Calculated properties

ScNiZn [Pnma, no. 62] | DFT-r2SCAN | shear modulus 34 GPa | Young's modulus 92 GPa
Ti2SnN [P6_3/mmc, no. 194], (10-11)-oriented surface | DFT-r2SCAN | surface energy 1.40 J/m2
ordered Mg0.6Cd0.4Te [R3m, no. 160] | DFT-r2SCAN | electronic permittivity by r2SCAN 5.85
SrPdCd4 [Cmcm, no. 63] | DFT-r2SCAN | bulk modulus 50 GPa
ordered Bi2Zr0.875Ti0.125O5 [Cm, no. 8] | r2SCANh | formation energy -2.10 eV/atom
NaPrSe2 [R-3m, no. 166], He at an interstitial site | r2SCAN+rVV10 (remark: 4f moments left out) | binding energy of one added He atom -0.76 eV | volume that one added He atom takes up 11.0 Å³ | change of the cell's net moment with one He atom added 0.00 μB
Hf3ZnO [Cmcm, no. 63] | r2SCAN, from the elastic constants | longitudinal sound speed of a polycrystal 4.69 km/s | shear sound speed of a polycrystal 2.64 km/s | Debye temperature from the elastic constants 343 K
MoB3 [R-3m, no. 166], (01-15)-oriented surface | DFT-r2SCAN | work function 4.21 eV